{"formula": "a-InGaZnO4", "case": "O atom (bonded to 1 In and 3 Zn; 3.91 Å from the defect) at interstitial H (charge -1; as a hydroxyl; nearest metals Zn at 2.2 Å, Zn at 2.3 Å, Ga at 2.4 Å, In at 2.7 Å and In at 3.0 Å)", "xc": "r²SCAN", "remark": "such values missed their lab check; a learned potential made the glass; it may ionize in a larger cell; metals trap two of the electrons, and in HSE06 such forms are almost never as stable as charge +1; includes a lasting rearrangement of the glass", "C_Q(¹⁷O) [MHz]": -3.73, "electric field gradient asymmetry parameter": 0.38}